1. amorphous SiO2 with a free OH density of 1.4 nm⁻², etch step (*O)3SiF + H2O(g) → (*O)2SiF(OH) + *OH (H2O breaking the Si-O back bond), at the Si that starts bonded to F at 1.58, O at 1.63, O at 1.63 and O at 1.65 Å, whose 1.65 Å bond breaks, 1.45 nm² cell: r2SCAN+rVV10 (remark: one patch of a glass that a learned potential made; one site of one small amorphous model; the surface is metastable, as it has a lower form) zero-point vibrational energy (ZPVE) correction to the barrier height from the adsorbed state -0.07 eV, vibrational zero-point correction to the saddle-point energy relative to the infinitely separated reactants 0.07 eV, change in zero-point energy upon adsorption, before reaction 0.14 eV, zero-point energy difference, product minus isolated reactants 0.11 eV
2. F-Si(100) surface (2×1, 1 F on each dimer atom), etch step (*Si)SnF3 → *SiF + SnF2(g) (SnF2 leaving; once the site has reacted with 2 F2; Sn in place of the reacting Si atom), 1.18 nm² cell: r2SCAN+rVV10 ZPE correction to E_a -0.04 eV